## clean Mo(100) surface after uptake of 5.1 Br atoms/nm², reaction HBr(g) → Br(surface) + 1/2 H2(g), surface unit cell of 0.79 nm²
rev-vdW-DF2//r2SCAN+rVV10 results
remark: r2SCAN+rVV10 missed its lab check; r2SCAN+rVV10's magnetism here may be an artefact
mean reaction energy (from zero up to this coverage): -2.50 eV

## clean Ru(10-10) surface after uptake of 13.1 Cl atoms/nm², reaction 1/2 Cl2(g) → Cl(surface), surface unit cell of 0.92 nm²
rev-vdW-DF2//r2SCAN+rVV10 results
remark: r2SCAN+rVV10 missed its lab check; a rebuilt layer, which a real surface needn't reach; r2SCAN+rVV10's magnetism here may be an artefact
mean reaction energy (from zero up to this coverage): -1.70 eV
mean reaction energy (from 8.7 per nm² up to this coverage): -0.38 eV

## hexagonal La2O3(0001) surface, bare to begin with, after 0.8 O per nm² were each replaced by 2 Cl, reaction O(surface) + 2 HCl(g) → 2 Cl(surface) + H2O(g), surface unit cell of 1.20 nm²
HSE06//r2SCAN+rVV10 results
remark: not checked against measurements
mean reaction energy (from zero up to this coverage): -2.54 eV

## initially bare Si(111), with adatoms and rest atoms (2×2), after adsorbing 2.6 Cl per nm², reaction 1/2 Cl2(g) → Cl(surface), 1.53 nm² cell
RPBE//r2SCAN+rVV10 results
remark: r2SCAN+rVV10 missed its lab check on metals; a rebuilt layer, which a real surface needn't reach
mean reaction energy (from zero up to this coverage): -2.44 eV
mean reaction energy (from 1.3 per nm² up to this coverage): -2.60 eV

## Br adsorbed on clean ZrN(100), coverage 9.5 nm⁻², reaction HBr(g) → Br(surface) + 1/2 H2(g), surface unit cell of 0.84 nm²
r2SCAN+rVV10 results
remark: not checked against measurements
mean reaction energy (from zero up to this coverage): -1.93 eV

## initially clean α-Al2O3(1-102) after 1:2 replacement of oxygen by bromine (0.8 O nm⁻² replaced), reaction O(surface) + 2 HBr(g) → 2 Br(surface) + H2O(g), surface unit cell of 1.22 nm²
HSE06//r2SCAN+rVV10 results
remark: not checked against measurements
mean reaction energy (from zero up to this coverage): -0.87 eV

## aminated monoclinic HfO2(001) slab (bridging NH2: 3.8 nm⁻², bridging OH: 3.8 nm⁻²) with 7.6 HF nm⁻² adsorbed, reaction HF(g) → HF(surface, split or whole), surface unit cell of 1.05 nm²
rev-vdW-DF2//r2SCAN+rVV10 results
remark: not checked against measurements; a rebuilt layer, which a real surface needn't reach; the starting surface has a lower form
mean reaction energy (from zero up to this coverage): -1.63 eV
mean reaction energy (from 5.7 per nm² up to this coverage): -1.32 eV

## rearranged form of bare monoclinic ZrO2(001), after replacing 0.9 O per nm² by 2 Br each, reaction O(surface) + 2 HBr(g) → 2 Br(surface) + H2O(g), 1.07 nm² cell
HSE06//r2SCAN+rVV10 results
remark: not checked against measurements
mean reaction energy (from zero up to this coverage): -2.61 eV

## reconstructed, initially clean β-Si3N4(0001) slab with 3 Br substituted for each of 2.0 N atoms per nm², reaction N(surface) + 3 HBr(g) → 3 Br(surface) + NH3(g), surface unit cell of 1.50 nm²
RPBE//r2SCAN+rVV10 results
remark: not checked against measurements; a rebuilt layer, which a real surface needn't reach; its edge-sharing tetrahedra may be unusually reactive
mean reaction energy (from zero up to this coverage): -5.86 eV
mean reaction energy (from 1.3 per nm² up to this coverage): -6.32 eV

## GaN(0001) with 75% of the surface Ga atoms terminated by NH2 and 25% by NH3, after replacement of 2.9 NH2/nm² with Cl, reaction NH2(surface) + HCl(g) → Cl(surface) + NH3(g), surface unit cell of 1.05 nm²
RPBE//r2SCAN+rVV10 results
remark: not checked against measurements; the polar slab has an unscreened field
mean reaction energy (from zero up to this coverage): -1.08 eV
mean reaction energy (from 1.0 per nm² up to this coverage): -0.99 eV

## clean Au(111) surface after uptake of 20.6 Cl atoms/nm², reaction HCl(g) → Cl(surface) + 1/2 H2(g), surface unit cell of 0.87 nm²
rev-vdW-DF2//r2SCAN+rVV10 results
remark: r2SCAN+rVV10 missed its lab check; a lower structure may exist; a rebuilt layer, which a real surface needn't reach
mean reaction energy (from zero up to this coverage): 0.24 eV

## tetragonal SrTiO3(001) (TiO2 termination), clean at the outset, after O→Cl exchange of 0.8 O per nm² with 2 Cl per O removed, reaction O(surface) + 2 HCl(g) → 2 Cl(surface) + H2O(g), surface unit cell of 1.21 nm²
rev-vdW-DF2//r2SCAN+rVV10 results
remark: not checked against measurements
mean reaction energy (from zero up to this coverage): -1.89 eV